* InO(OH) (No. 31): DFT-r2SCAN net magnetization 0.00 Bohr magnetons per atom
* Ge2SiO6 (No. 72), V_O: the study of a defect (r²SCAN, against HSE06's band edges) O vacancy formation energy under O-poor conditions with the Fermi level at mid-gap 0.38 eV
* VNiAl (Cmcm), (010) surface, sites: 1: RPA, on RPBE's structures RPA adsorption energy of OH -0.67 eV
* CaLa2Ni6 (No. 164): DFT-r2SCAN net magnetization 0.00 Bohr magnetons per atom
* V5Ge3 (No. 140), (411)-oriented surface: r²SCAN+rVV10 specific surface energy 2.30 J/m²
* DyZnAsO (No. 129): r²SCAN, without spin-orbit coupling, over all directions effective mass of electrons 0.51 m_e
* CuCdGaS3 (No. 20): r²SCAN+rVV10 net magnetization 0.00 Bohr magnetons per atom
* Ba3Pt2Zn2As4 (No. 12), V_Ba⁰: DFT-r2SCAN vacancy-induced change in total magnetic moment 0.00 Bohr magnetons
* BaZr2O5 (No. 62): DFT-HSE06 calculated E_gap 5.56 eV
* Hf6ON2 (P-31m): r²SCAN+rVV10 net magnetization 0.00 Bohr magnetons per atom
* Sr3Ga2O6 (No. 139): DFT-HSE06 calculated E_gap 2.85 eV
* SrBrCl (No. 62): DFT-HSE06 calculated minimum direct band gap 5.91 eV, calculated Eg^SOC 5.80 eV
* Tl2SnO3 (No. 62): the study of doping limits (r²SCAN, against HSE06's band edges) upper limit of the Fermi level under n-type doping, measured down from the CBM 0.06 eV, p-type pinning level E_pin − E_VBM 0.33 eV
* MnIrAl2 (No. 123), (110)-oriented surface: DFT-r2SCAN specific surface energy 1.90 J/m²
* Mg2Ge2SbP3 (No. 5): DFT-HSE06 calculated minimum direct band gap 1.62 eV, calculated Eg^SOC 1.58 eV, D_calc 3.53 g/cm^3, energy above the lowest-energy combination of other phases 70 meV per atom
* Be8Cd8Sn16AsP31 (No. 1), (10-1)-oriented surface: DFT-r2SCAN specific surface energy 0.82 J/m²
* Ti24SiC9PN6S (No. 8), spin polarization neglected: DFT-r2SCAN atomic volume 12.2 Å3/atom
* La8Pt17Sb14 (No. 108), (101)-oriented surface: DFT-r2SCAN r2SCAN E_ads(H2S, molecular) -0.84 eV
* BaSrO2 (No. 166): G0W0 with the Bethe-Salpeter equation (from r²SCAN) calculated optical band gap (G0W0-BSE) 4.20 eV, lowest direct exciton energy (G0W0+BSE) 4.20 eV, calculated binding energy of the exciton associated with the optical gap 0.43 eV
* Gd2HgS4 (No. 122), (110)-oriented surface: DFT-r2SCAN specific surface energy 0.58 J/m²
* Sr2AuP (No. 11), Rb_Sr: the study of a defect (r²SCAN+rVV10, against HSE06's band edges) energy of formation of the defect with the Fermi energy at the gap centre, in the growth limit that favours it 1.08 eV
* Mg36Ir17Ag (No. 123): DFT-r2SCAN shear modulus 53 GPa, E 130 GPa
* hcp Ag (No. 194): DFT-r2SCAN D_calc 10.33 g/cm^3, energy above the lowest-energy combination of other phases 6 meV per atom, cohesive energy Ec 2.86 eV/atom, density of states at the Fermi level 0.27 per eV per atom [experimental value: Ag (Fm-3m): density = 10.5 g/cm³ (pure), cohesive energy = 68 kcal/mol, or 2.95 eV per atom (at 0 K)]
* La2InO2 (No. 139): DFT-r2SCAN calculated E_gap 0.20 eV
* Sr8Y3Cu8FeNb4O32 (No. 44): r²SCAN+U (remark: the magnetic order is undecided) largest atom-resolved magnetic moment 3.89 Bohr magnetons, magnetisation μ0M 0.08 T, energy gain of the FM state over the most stable alternative spin configuration -138 meV per magnetic atom
* Ho2TeS2 (P-3m1): DFT-r2SCAN (remark: 4f moments left out) net magnetization 0.00 Bohr magnetons per atom
* Hf2Al (I4/mcm), (103) surface: DFT-PBEsol work function 3.83 eV
* YZnGe (No. 194), (10-13)-oriented surface: DFT-r2SCAN specific surface energy 1.31 J/m²
* Ba7Cu24ScO32 (No. 8): r²SCAN+U (remark: the magnetic order is undecided) largest atom-resolved magnetic moment 0.63 Bohr magnetons, magnetisation μ0M 0.11 T, Fermi-level spin polarization magnitude 47 %
* HoCu4Al8 (No. 139): r²SCAN+rVV10 shear modulus 76 GPa, E 188 GPa
* RuRh3 (Pm-3m): DFT-r2SCAN bulk modulus B0 297 GPa
* Fe15RuPt40 (No. 1): DFT-r2SCAN bulk modulus B0 230 GPa